formula, space group, system, lab value, method, result
GeO4Ti, #113, -, -, SevenNet-0 (machine-learned potential), enthalpy of formation -2.31 eV per atom
AlAs2Ga2P, #8, -, -, GFN1-xTB (tight binding), cell volume per atom 22.7 Å³ per atom
B2NAs, P-6m2, on the lattice of B2NP, -, LDA+SOC, DOS near EF (about ±0.2 eV) 0.010 states/eV per atom
3C-silicon carbide, -, +2.4% axial strain along [001] at fixed cross-section, "unstrained SiC (3C, F-43m): hole mass = 0.45 m_e", GLLB-SC, hole conductivity effective mass (directional harmonic mean) 0.517 mₑ
AlGa2Sb3, #119, -, -, WC, compression modulus 53 GPa
CoCu, #221, -, -, MEAM (force field), arithmetic mean of the Voigt and Reuss shear moduli 42.04 GPa; E_VRH 115.7 GPa; structural energy difference relative to the P-6m2 form 170.9 meV/atom; νH 0.376
GeNi3PtSi3, #6, under uniaxial strain of +2% in the [100] direction, -, PBEsol, cell volume per atom 13.0 Å³ per atom
FeMnPt6, #123, under uniaxial strain of +1% in the [110] direction, -, r2SCAN, average strain perpendicular to the loading direction -0.317 %